In4Al3GaO12 (space group P-1)
functional: DFT (PBEsol)
εs: 26.9

yttrium sulfofluoride (space group Pnma), (001) plane strained biaxially by -1%
functional: r²SCAN+D3(BJ)
εs: 11.0

theta-Al2O3 (space group C2/m), -1.5% uniaxial strain along [010], other dimensions held
functional: r2SCAN meta-GGA
εs: 8.1
expt.: unstrained Al2O3 (alumina): static permittivity = 9.4 (polycrystal)

PtLi2Cs2O4 (space group C2/m)
functional: r2SCAN meta-GGA
remark: doubtful
εs: 13.3

TiZrSr2O6 (space group C2/m), (001) plane strained biaxially by +0.8%
functional: DFT (PBEsol)
εs: 96.6

SnCdK2O4 (space group I-4)
functional: r²SCAN+D3(BJ)-ATM
εs: 10.5

YRb3Br6 (space group R-3)
functional: r2SCAN meta-GGA
εs: 5.7

dipotassium peroxide (space group C2/m)
functional: r2SCAN meta-GGA
εs: 5.5

CsI2 (space group C2/m), sheared by +6.75% between the [010] and [100] axes
functional: DFT (PBEsol)
εs: 10.9

benitoite-type BaSi4O9
functional: DFT (PBEsol)
εs: 8.6

BaAsBS4 (space group C2/m)
functional: r2SCAN meta-GGA
εs: 13.1

AlGa3O4 (space group P1)
functional: r2SCAN meta-GGA
εs: 7.2